DFT results

r2SCAN predicts that Pb<sub>3</sub>S<sub>2</sub>Te (P-1) has an a of 4.352 angstrom, a unit cell dimension b of 7.502 angstrom and a c lattice constant of 11.55 angstrom.
r2SCAN predicts that the (100) face of Sc<sub>2</sub>ZrIn (I-4m2) (t<sub>film</sub> = 8.7 Å) has a surface formation energy of 1.37 J m⁻².
HSE06 predicts that titanium substituting for zirconium in YZr<sub>2</sub>Ga<sub>9</sub> (P4/mmm) (1 in every 4 substituted) has an electronic DOS in a window of about ±0.4 eV centered on the Fermi energy of 0.338 states/eV per atom.
r2SCAN predicts that YPd<sub>3</sub>Ga<sub>4</sub> (P4/mmm) has an a of 4.095 angstrom and a c lattice constant of 8.619 angstrom.
HSE06 gives MnBiS<sub>2</sub>Cl (Pnma) (remark: not the ground state) a magnetic moment of 1.00 Bohr magnetons per atom.
WC gives the (101) surface of alpha-TeO2 (P41212) (4.1 Å film) an E<sub>vac</sub> − E<sub>CBM</sub> of 3.31 eV.
LDA predicts that As substituting for Ge in PdGeS (Pca21) (1 in 8) has a computed highest occupied to lowest unoccupied eigenvalue gap of 0.000 eV.
N12-SX gives an atomically thin sheet of ordered MoS<sub>1.5</sub>Te<sub>0.5</sub> (P2/m) (2-layer) a computed minimum direct band gap of 2.015 eV.